First-principles data

r2SCAN with HSE06 band edges predicts that Li on Mg's site in Mg2HgS3 in Fdd2 (site 16b at 0.0 0.17 0.5) has an E_ZPL (electron capture, initial charge 0) of 2.17 eV, a dFC (electron capture, initial charge state 0) of 0.74 eV, a mean phonon energy ħω for electron capture at q = 0 of 24 meV, a lower bound on the electron–phonon coupling strength (Huang–Rhys S) for electron capture at defect charge 0 of 31.0, a classical barrier for nonradiative electron capture in the 0 charge state of 0.68 eV and a luminescence band maximum for radiative capture of an electron by the defect with charge 0 of 1.42 eV.